Compound	Symmetry	System	Functional	Remark	Result
Sn diffusion along the (10-11)[1-210] symmetric tilt grain boundary in hcp Ru	-	-	RPBE	the same calculation in r2SCAN missed its lab check	activation energy for migration of the Sn–vacancy pair on Ru sites along [1-210] 2.05 eV; activation energy for migration of the Sn–vacancy pair on Ru sites along [10-1-2] 2.71 eV
ordered Hf0.5Zr0.5O2	Pc	Co_Hf, polar orthorhombic phase, Hf and Zr in alternate (001) planes, charge -2, spin 3/2, about C1 symmetry, nucleus: Zr with 7 O at 1.98 to 2.29 Å, 3.6 Å from the atom with the most spin	PBEsol on HSE06 geometries	-	local spin population from Voronoi analysis 0.007 electrons
a-InGaZnO4 cooled at a rate of 3 × 10¹² K/s	-	O atom (neighbours Zn at 2.13 Å (which has 4 O), In at 2.16 Å (5 O), In at 2.16 Å (4 O), In at 2.28 Å (5 O); 2.83 Å from the defect) at an O vacancy (charge +2; the missing O was bonded to 3 In; nearest metals In at 2.2 Å, In at 2.3 Å, In at 2.4 Å, Zn at 2.8 Å and Ga at 3.4 Å)	r²SCAN with a full core hole	such values missed their lab check; a learned potential made the glass; includes a lasting rearrangement of the glass	chemical shift of the O K absorption edge onset vs. the same atom with the defect absent -0.18 eV; centre-of-gravity shift of the O K-edge absorption spectrum with respect to the same atom in the defect-free cell -0.18 eV
OH-terminated amorphous SiO2 (4.1 OH nm⁻²)	-	reaction O-H* + SiH3Cl → O-SiH3* + HCl (first ligand exchange), computational cell spanning 1.45 nm^2	HSE06-D3(BJ)//r²SCAN+rVV10	one patch of a glass that a learned potential made	computed HOMO–LUMO gap of the thin slab before reaction (including surface states) 7.32 eV; highest occupied orbital energy E_HOMO of the unreacted slab (vacuum level at zero) -9.09 eV; position of the initial slab's lowest empty electronic state relative to E_vac -1.78 eV; computed thin-slab band gap including surface states at the transition state 6.12 eV; computed energy gap of the reacted thin slab including surface states once any gaseous product has left 7.24 eV; E_HOMO − E_vac of the slab after the reaction step with any gaseous product removed -8.68 eV
β-silicon nitride	-	Si_N-Mg_Si complex, N sublattice position coordinated by 3 Si atoms, mean separation 1.73 Å, total spin magnetization 1 μB (charge state 0), 0 μB (charge state -1), metastable state of the -1 defect	r2SCAN	such barriers missed their lab check, and real ones can be far lower	classical electron capture barrier at charge 0 from the configuration coordinate diagram 0.23 eV; Eb (Marcus), electron capture, q = 0 0.18 eV; Marcus hole-capture barrier, q = -1 1.91 eV
Pt3Ge2	Cmcm	-	PBEsol	the lattice has imaginary phonons at 295 K in one or more functionals	lattice parameter a 3.4763 Å; lattice constant b 12.1347 Å; c lattice constant 7.5814 Å
SiO2 film on (11-20)-oriented 4H-SiC	-	C atom (bonded to 1 H at 1.10 Å and 3 Si at 1.85 to 1.88 Å; bonded to the added H; 2.2 Å into the 4H-SiC from the interface) at a Si vacancy with added 2 H (charge -2; 2.2 Å into the 4H-SiC from the interface) in a stack	HSE06	one small model of the interface	IAO partial charge on C in the ground state -1.02 e
amorphous Ga2O3	-	O atom (bonded to 3 Ga; 2.79 Å from the defect) at interstitial H (charge +1; as a hydroxyl; nearest metals Ga at 2.3 Å, Ga at 2.3 Å, Ga at 2.5 Å, Ga at 2.5 Å and Ga at 3.1 Å)	LAK on r²SCAN geometries	such values missed their lab check; a learned potential made the glass	¹⁷O quadrupolar coupling constant C_Q 5.56 MHz
bare C54-TiSi2(001)	-	Cl atom (in Cl3Mo; bonded to Mo, and to Ti of the surface; one of 2 alike) of reacted MoCl5 (split into Cl3Mo (on Si and Ti) and 2 × Cl (on Ti)), coverage 0.64 per nm²	PBEsol ΔSCF on r²SCAN+rVV10 geometries	not checked against measurements; the thin slab distorts; the surface is metastable, as it has a lower form; may be in another magnetic state; other products may be lower	Cl 2p3/2 BE shift (after adding the work function of the surface without adsorbates, reference: Cl attached to H in HCl vapor) -4.70 eV
clean (111) surface of iridium	-	band of the Ru-O stretch of O bonded to Ru (one mode per cell) at the reacting site after the step RuO4 → RuO3* + O*, slab model with a cell area of 1.0 nm²	PBEsol	not checked against measurements; the product may have lower forms	infrared intensity I⊥ (per cell, field perpendicular to the surface plane) 68 km/mol
IrCl(CO)3 on Al/Ir-terminated IrAl(110) at an initial Al adatom coverage of 3.9 × 10¹⁴ cm⁻²	-	periodic surface cell of 1.02 square nanometres	RPBE//rev-vdW-DF2	the same calculation in rev-vdW-DF2 missed its lab check on clean surfaces; an adsorbed state may be short-lived; it may split as it lands	surface binding energy of the adsorbate, Eb (negative if bound) -2.05 eV
the aqueous cleavage of the Si-Si bond of SiHF2-SiH3 (a cluster model of silicon) by water (helped by NH3)	-	3 further explicit waters, etchant at 1 mol/L, an alternative to the lowest path found, associative path	ωB97M-V/SMD//B3LYP-D4	this method missed its lab check	activation free energy at 25 °C (largest rise from the reactants or any earlier minimum) 54.5 kJ mol⁻¹
rutile germania	P42/mnm	Sc_Ge, charge 0, spin 1/2, about Cs symmetry, nucleus: O with 2 Ge at 1.95 to 1.97 Å and 1 Sc at 2.16 Å, with the most spin	PBEsol on HSE06 geometries	-	isotropic hyperfine interaction with the oxygen-17 nucleus -13.2 MHz; ¹⁷O dipolar hyperfine coupling T (A∥ = a_iso + 2T) -47.7 MHz; ¹⁷O NQCC -0.92 MHz; local spin population from Voronoi analysis 0.321 electrons
(Li, Ta)-codoped w-GaN with Li on 4.17% and Ta on 4.17% of cation sites	-	stress-free, single Ga44Li2Ta2N48 special quasirandom structure, collective polarization reversal through the hexagonal-BN-like intermediate	PBEsol	not checked against measurements	polarization reversal barrier 365.0 meV per formula unit; relative energy of the reversed state (initial state = 0, dopants not redistributed) 2.8 meV per formula unit; half the switched polarization along c 131.8 μC/cm²
SiH adsorbed on Si-terminated Mo3Si(110) precovered with 14.8 Si per nm²	-	1.35 nm² cell	optB88-vdW//rev-vdW-DF2	the same calculation in rev-vdW-DF2 missed its lab check on clean surfaces; an adsorbed state may be short-lived; the layer has a lower arrangement that the search missed	energy of formation from SiH4(g) and H2(g) 0.19 eV; adsorption energy relative to that on the clean surface (positive = destabilized) 0.74 eV
Mg_n cluster (n = 3) adsorbed on a 1T-phase SnS2 monolayer	-	lowest-energy structure found, surface reactions included	rev-vdW-DF2	the same calculation in r2SCAN+rVV10 missed its lab check; it reacts with the surface, and a lower structure may well be missing	Eb/n relative to isolated adatoms (positive = attractive) 0.57 eV; energy per atom relative to the bulk metal -1.42 eV; mean adsorption energy per atom relative to free atoms (positive = exothermic) 2.79 eV
sapphire (aluminum oxide)	-	P_Al, charge -2, C3 symmetry, atom: the defect's P, with 3 O as neighbours	HSE06 at r²SCAN's lattice	-	largest wavenumber from the one-atom partial Hessian (rest of the lattice frozen) 400 cm^-1
post-reactive complex for CoCl2 + AlI3 → CoClI + AlClI2 (ligand exchange, gas phase)	-	spin-3/2 state	PW6B95-D3(BJ)//ωB97X-D3(BJ)	not checked against measurements	H − H(separated reactants) at 298 K -190.3 kJ mol⁻¹
N vacancy near the interface of a Si3N4 layer on the polar faces of Al0.25Ga0.75N	-	5.3 Å into the amorphous Si3N4 from interface 2, the N face, (000-1), of Al0.25Ga0.75N against Si3N4, total charge +2, reaction: H in the N vacancy → the vacancy + H on a nearby anion	HSE06	one path at one site in one model; the products have a lower arrangement; not checked against measurements	ΔE = E_final − E_initial 0.39 eV
the reaction Al(acac)(CH3)* → Al(CH3)* + acac* on Al/Ru-terminated RuAl(110)	-	acac: acetylacetonate	r²SCAN+rVV10//rev-vdW-DF2	this method puts whole depositions too far uphill; the slab's lower magnetic state isn't used	ΔEr (each adsorbed species calculated separately) 0.62 eV
extra Zn atom at an interstitial site near the amorphous HfO2/amorphous InGaZn4O7 interface	-	7.1 Å into the amorphous InGaZn4O7 from interface 2, bonded to 4 O + 1 Zn at charge +2, Fermi level at the VBM of amorphous InGaZn4O7, against hcp Zn	HSE06	one site in one model; a hybrid's energy for a metal is a doubtful reference; not checked against measurements	E_f (q = +2) -4.87 eV
LaF3(0001)	-	ligand transfer F* + BCl3 → Cl* + BFCl2, which hands Cl to a top La atom (originally bonded to 9 F; already with 1 Cl in place of as many F), in-plane supercell area: 1.33 nm2	HSE06-D3(BJ)//r²SCAN+rVV10	not checked against measurements	adsorption energy of the unreacted molecule (negative = exothermic) -1.39 eV
Zr–N bond scission in ZrF3-NH2 (oxidized Zr nitride surface cluster) by aqueous H2O2 with retention of the O–O bond	-	microsolvated by 3 extra waters, 1 mol/L etchant, metal binds the entering ligand first	LC-ωPBE-D3(BJ)/SMD//B3LYP-D4	this method missed its lab check; the metal has fewer neighbors than in many solids, so may react far more easily than its film; the metal may hold too few waters; ωB97M-V's barriers on metals are below measured ones	activation free energy at 25 °C (largest rise from the reactants or any earlier minimum) 55.5 kJ mol⁻¹; base-10 logarithm of the per-bond Eyring rate in s⁻¹ at 25 °C and an etchant concentration of 1 mol L⁻¹ 3.1
(NH2 + H)/AlN(10-10) (1 NH2 per top Al site, 1 H per top N site)	-	etch step *Al + *NH2 + HI(g) → *Al-I + NH3(g) (HI turning NH2 into NH3), lateral cell size: 0.93 nm²	rev-vdW-DF2//r²SCAN+rVV10	not checked against measurements	reaction energy ΔEr (free reactants → free products) -0.60 eV; ΔE on going from isolated reactants to isolated products at the preferred site among those tested -0.69 eV